Calculated properties

| Formula | Space group | Theory | Calculated minimum direct band gap [eV] | Calculated E_g (with SOC) [eV] |
|---|---|---|---|---|
| orthorhombic RbGeS2 | Pnma, orthorhombic | HSE06 | 3.30 | 3.11 |
| monoclinic ordered K0.5Li0.5Te | C2, monoclinic | HSE06 | 1.14 | 0.94 |